First-principles data

Q: What does PBEsol give for Br_Te (6-fold site) in a sheet of gadolinium tritelluride (GdTe3) (substituted fraction x = 1/24)?
A: The electronic DOS in a window of about ±0.4 eV centered on the Fermi energy is 0.336 states/eV per atom, the M_tot per cell is 55.49 Bohr magnetons and the largest single-site spin moment (m_max) is 6.970 Bohr magnetons.

Task: estimate the optB86b-vdW result for Y2CI2 (#164).
Answer: average electron effective mass 0.42 m₀

Q: What does HSE06 give for a (100)-oriented BaPd2SnSb surface (#129) (7.0 Å thick) (remark: doubtful: it includes the strain energy of another functional's geometry)?
A: The specific surface energy is 0.76 J m-2.

Task: estimate the HSEsol result for a (100)-oriented MgPb2Sn2Se5 surface (#44) (8.3 Å thick).
Answer: computed minimum direct energy gap 1.531 eV

Task: estimate the PBEsol+SOC result for a (10-10)-oriented La2CrAl3 surface (#194) (4.9 Å thick) (remark: doubtful: it includes the strain energy of another functional's geometry).
Answer: specific surface energy 1.10 J m-2

Task: estimate the PBEsol+DMFT result for Cl_S (4-fold site) in BaCo2S3 (#63) (substituted fraction x = 1/12).
Answer: largest local d moment surviving at long times in the paramagnet 1.533 Bohr magnetons and maximum equal-time d-shell moment 1.854 Bohr magnetons

Q: What does LDA give for Al_Ga in In2GaSb3 (#4) (substituted fraction x = 1/4) (remark: doubtful: it includes the strain energy of another functional's geometry)?
A: The energy of substitution is -0.13 eV.

Q: What does r2SCAN give for Ca_Sr in double perovskite strontium aluminum tantalate (#225) (substituted fraction x = 1/8)?
A: The computed largest energy gap near the Fermi level is 4.179 eV and the computed electronic gap between occupied and empty levels is 4.179 eV.